Computed values

[r²SCAN] Ag3AlO4 (P-43n), (100) surface: E_vac − E_F = 6.10 eV
[PBEsol] Nb6O (C2/m), (13-1) surface: E_vac − E_F = 4.49 eV
[r²SCAN] W-Ni-Pt compound WNiPt (C2/c, monoclinic), (0 1 0) face, spin-restricted: E_vac − E_F = 5.34 eV
[r²SCAN] scandium hafnium nitride (Sc₂HfN₃) (I4/mmm, tetragonal), (0 0 1) face: E_vac − E_F = 1.88 eV
[r²SCAN+D4] TaSe₃ (tantalum triselenide) (P2₁/m, monoclinic), (2 0 1̄) face: E_vac − E_F = 5.40 eV
[PBEsol] KHf2S4 (P21/m), (001) surface: E_vac − E_F = 1.02 eV
[optB86b-vdW] La-Hg-Bi compound LaHgBi (P4/nmm, tetragonal), (0 0 1) face: E_vac − E_F = 4.11 eV
[r²SCAN] Zr₂TlC (zirconium thallium carbide) (P6₃/mmc, hexagonal), (101̄0) face: E_vac − E_F = 3.69 eV
[r²SCAN] PtIn (Pm-3m), (221) surface: E_vac − E_F = 4.41 eV
[r²SCAN] Ti-V-Tc compound TiV₂Tc₂ (I4/mmm, tetragonal), (1 1 4) face: E_vac − E_F = 3.90 eV
[r²SCAN] AlB2-type YB2 (P6/mmm), (11-21) surface: E_vac − E_F = 2.49 eV
[r²SCAN] YNi4Ru (Cmmm), (221) surface: E_vac − E_F = 3.96 eV
[r²SCAN] Ba₂Gd₇Sb₅Te₄ (I4/mmm, tetragonal), (0 0 1) face: E_vac − E_F = 1.63 eV
[PBEsol] silver bismuth oxide (AgBi₂O₆) (P4₂/mnm, tetragonal), (1 0 0) face: E_vac − E_F = 6.89 eV
[r²SCAN] cubic titanium trialuminide, (2 2 1) face: E_vac − E_F = 4.25 eV
[r²SCAN] Y4HfN5 (C2/m), (101) surface: E_vac − E_F = 1.78 eV